[rev-vdW-DF2] α-cristobalite SiO2(101) with 4.9 single silanols per nm², band of the O-H stretch of hydrogen-bonded OH bonded to Si (the lower in wavenumber of 2 such; one mode per cell) at the reacting site before the step Sn-O-H* + HfCl4 → Sn-O-HfCl3* + HCl (earlier: SnCl4 binds at O-H and loses Cl as HCl, then H2O replaces the grafted group's Cl with OH, releasing HCl (three times)), 1.6 nm² cell (remark: not checked against measurements): infrared intensity (per cell, field normal to the surface) = 130 km/mol